Calculated properties

interstitial O defect in the near-interface region of an amorphous HfO<sub>2</sub>/monolayer MoS<sub>2</sub> stack, 0.0 Å into the monolayer MoS2 from interface 2, bonded to 1 Hf + 1 S at charge 0, bonded to 1 Hf + 1 S at charge -2 / HSE06+D3(BJ) (remark: one site in one model; a metastable level; includes a wider rearrangement of the stack; not converged with the cell's size; this method missed its lab check) / transition level above valence band of monolayer MoS2 (0/-1): 2.03 eV / transition level below conduction band of monolayer MoS2 (0/-1): 0.09 eV / transition level above valence band of amorphous HfO2 (0/-1): 2.94 eV / transition level below conduction band of amorphous HfO2 (0/-1): 2.61 eV / transition level above valence band of monolayer MoS2 (-1/-2): 1.95 eV / transition level below conduction band of monolayer MoS2 (-1/-2): 0.17 eV
interstitial H near the interface of amorphous SiO2 on monolayer MoS2, 0.4 Å into the monolayer MoS2 from interface 1, bonded to 1 O at charge +1, bonded to 1 H at charge -1 / r2SCAN+rVV10 (remark: one site in one model; includes a wider rearrangement of the stack; the defect moves or rebonds away from this site; its depth differs with its charge; the same calculation in HSE06 missed its lab check) / transition level above valence band of monolayer MoS2 (+1/-1): 1.30 eV
an S vacancy near the interface of amorphous Al2O3 on monolayer MoS2, 1.5 Å into the monolayer MoS2 from interface 1 / HSE06+D3(BJ) (remark: one site in one model; this method missed its lab check) / transition level above valence band of monolayer MoS2 (+1/0): 0.11 eV